According to r²SCAN+rVV10, (cyclopentadienyl)tris(dimethylamido)hafnium adsorbed on a full inhibitor layer of butanoic acid (bound by nPrCOOH → C4H7O2* + ½ H2; 6.1 per nm²), less one molecule per cell, on clean Cu(111) (slab cell with a surface area of 1.48 nm²) has a shortest distance from the molecule's H to an inhibitor's H of 2.22 Å, a height of the precursor's Hf above the undisturbed layer's top heavy atom of 3.2 Å and a net Bader charge of the adsorbed molecule of 0.01 e.

According to r²SCAN+rVV10, bis(ethylcyclopentadienyl)ruthenium adsorbed on a full inhibitor layer of butanethiol (bound by BuSH → C4H9S* + H*; 4.4 per nm²) on bare NiSi(010), in the setting Pnma, whose b is the shortest axis (1.13 nm² cell) (remark: the slab has a lower form) has a shortest distance from the molecule's H to an inhibitor's H of 2.16 Å, a height of the precursor's Ru above the undisturbed layer's top heavy atom of 1.4 Å and a net Bader charge of the adsorbed molecule of 0.01 e.

According to r²SCAN+rVV10, tetrakis(dimethylamido)hafnium adsorbed on a full inhibitor layer of 1-hexyne (bound by BuCCH + OH* → C6H9* + H2O; 5.0 per nm²), less one molecule per cell, on amorphous HfO2 with 6.7 OH per nm² (1.19 nm² cell) (remark: one patch of a glass that a learned potential made) has a shortest distance from the molecule's H to an inhibitor's H of 2.10 Å, a height of the precursor's Hf above the undisturbed layer's top heavy atom of 0.5 Å and a net Bader charge of the adsorbed molecule of 0.01 e.

According to r²SCAN+rVV10, triisobutylaluminium adsorbed on a full inhibitor layer of butanethiol (bound by BuSH → C4H9S* + ½ H2; 6.1 per nm²), less one molecule per cell, on clean W(110) (slab cell with a surface area of 1.48 nm²) (remark: the reference layer relaxed to a lower form) has a shortest distance from the molecule's H to an inhibitor's H of 2.19 Å, a height of the precursor's Al above the undisturbed layer's top heavy atom of 3.1 Å and a net Bader charge of the adsorbed molecule of 0.01 e.

According to r²SCAN+rVV10, tetrakis(dimethylamido)hafnium adsorbed on a full inhibitor layer of p-toluidine (bound by toluidine → C7H8N* + ½ H2; 1.9 per nm²) on clean Ru(0001) (slab cell with a surface area of 1.57 nm²) has a shortest distance from the molecule's H to an inhibitor's H of 2.18 Å, a height of the precursor's Hf above the undisturbed layer's top heavy atom of 3.0 Å and a net Bader charge of the adsorbed molecule of 0.02 e.

At the r²SCAN+rVV10 level, bis(ethylcyclopentadienyl)ruthenium adsorbed on a full inhibitor layer of 3-hexyne (bound by hexyne + H* → C6H11*; 3.1 per nm²), less one molecule per cell, on TiN(111) with a full monolayer of O at the next-layer N lattice sites and 1/3 ML H bonded to O (slab cell with a surface area of 1.62 nm²) shows a shortest distance from the molecule's H to an inhibitor's H of 2.21 Å, a height of the precursor's Ru above the undisturbed layer's top heavy atom of 2.9 Å and a net Bader charge of the adsorbed molecule of 0.01 e.

According to r²SCAN+rVV10, tricarbonyl(trimethylenemethane)ruthenium adsorbed on a full inhibitor layer of 3-hexyne (bound by hexyne → C6H9* + ½ H2; 3.0 per nm²) on clean Pt(111) (slab cell with a surface area of 1.67 nm²) has a shortest distance from the molecule's H to an inhibitor's H of 2.02 Å, a height of the precursor's Ru above the undisturbed layer's top heavy atom of 2.3 Å and a net Bader charge of the adsorbed molecule of -0.01 e.

According to r²SCAN+rVV10, (cyclopentadienyl)tris(dimethylamido)hafnium adsorbed on a full inhibitor layer of octylphosphonic acid (bound by OctPO3H2 + NH2* → PC8H18O3* + NH3; 4.3 per nm²), less one molecule per cell, on non-crystalline Si3N4 with 4.3 surface NH2 and 4.3 surface NH per square nanometer (slab cell with a surface area of 1.16 nm²) (remark: one patch of a glass that a learned potential made; the reference layer relaxed to a lower form; the slab has a lower form) has a shortest distance from the molecule's H to an inhibitor's H of 2.13 Å, a height of the precursor's Hf above the undisturbed layer's top heavy atom of 2.2 Å and a net Bader charge of the adsorbed molecule of 0.02 e.